DFT results

optB88-vdW//r²SCAN+rVV10 predicts that the reaction C-H* + RuO4 → C-(RuO4·H)* at a full inhibitor layer of 1,3-dimethylimidazol-2-ylidene (bound by IMe + H* → C5H9N2*; 0.7 per nm²) on methyl-terminated amorphous SiO2 with residual OH (2.8 Si-CH3 and 1.4 OH per nm²), a model of SiOCH (lateral cell area: 1.45 nm²) (remark: not checked against measurements; an unconfirmed saddle; one patch of a glass that a learned potential made; the slab may have a lower form) has a transition-state energy (relative to the separated reactants) of 0.67 eV, an activation barrier (from the adsorbed state) of 1.20 eV and a shift of the transition-state energy by the inhibitor (inhibited less uninhibited surface, each at its best site) of -0.01 eV.
optB88-vdW//r²SCAN+rVV10 gives the reaction [C7H5O]* + Hf(NMe2)4 → NMe2* + [C7H5O]Hf(NMe2)3* (Hf(NMe2)4 = tetrakis(dimethylamido)hafnium) at a full inhibitor layer of benzaldehyde (bound by benzaldehyde → C7H5O* + ½ H2; 2.5 per nm²), less one molecule per cell, on bare Ru(0001) (1.57 nm² cell) (remark: not checked against measurements; from a constrained structure, not a true saddle; the true top may be higher) a transition-state energy (relative to the separated reactants) of -0.95 eV.
rev-vdW-DF2//r²SCAN+rVV10 gives the reaction [C5H7O2]* + Ru(EtCp)(dmpd) → dmpd* + [C5H7O2]Ru(EtCp) (Ru(EtCp)(dmpd) = (2,4-dimethylpentadienyl)(ethylcyclopentadienyl)ruthenium) at a full inhibitor layer of acetylacetone (enol) (bound by Hacac + NH2* → C5H7O2* + NH3; 3.4 per nm²) on amorphous Si3N4 with 4.3×10¹⁴ cm⁻² NH2 and 4.3×10¹⁴ cm⁻² NH (lateral cell area: 1.16 nm²) (remark: not checked against measurements; a structure isn't fully relaxed; from a constrained structure, not a true saddle; its edge-sharing tetrahedra may be unusually reactive; one patch of a glass that a learned potential made; the slab has a lower form) a transition-state energy (relative to the separated reactants) of 7.49 eV and an activation barrier (from the adsorbed state) of 8.14 eV.
r²SCAN+rVV10 predicts that the reaction [C2H3O2]* + MoCp2H2 → H* + [C2H3O2]MoH(C5H5)2* (MoCp2H2 = bis(cyclopentadienyl)dihydridomolybdenum) at a full inhibitor layer of acetic acid (bound by AcOH + OH* → C2H3O2* + H2O; 5.4 per nm²) on amorphous Al2O3 film surface with an areal OH density of 7.2/nm² (lateral cell area: 1.11 nm²) (remark: not checked against measurements; a higher saddle may lie on the way; an unconfirmed saddle; one patch of a glass that a learned potential made; other bonds change too; the reference layer relaxed to a lower form; the slab has a lower form) has a transition-state energy (relative to the separated reactants) of 2.82 eV and an activation barrier (from the adsorbed state) of 3.46 eV.